## MgAl2GeN4 (Pmn21)
HSE06 results
formation energy: -1.06 eV/atom

## HfV2O6 (P42/mnm)
HSE06 results
formation energy: -2.88 eV/atom

## In2BiAs (I-42d)
HSE06+D3 results
formation energy: -0.10 eV/atom

## SrMg3GeN4 (Cm)
r2SCAN results
formation energy: -0.83 eV/atom

## Zr6Rh7Al16 (Fm-3m)
r2SCAN results
formation energy: -0.90 eV/atom

## NdBi2O4Cl (P4/mmm)
r2SCAN+rVV10 results
formation energy: -2.24 eV/atom

## Cs2Ga6Ge3Te14 (P-3m1)
r2SCAN+rVV10 results
formation energy: -0.50 eV/atom

## Pr4Re6O19 (I23)
r2SCAN results
formation energy: -2.42 eV/atom